Simulation summary

Q: What does PBE give for Y4Ga3BN8 (Pm) (remark: doubtful)?
A: The hole mass (harmonic mean over directions) is 1.986 m_e.

Task: estimate the LDA result for SnSb2Se2Te2 (R-3m, No. 166) (+0.8% biaxial strain parallel to (0001)).
Answer: density of states within about 0.2 eV of the Fermi level 0.289 states/eV per atom, energy relative to the unstrained cell 0.792 meV/atom and mean in-plane stress, positive in tension 0.501 GPa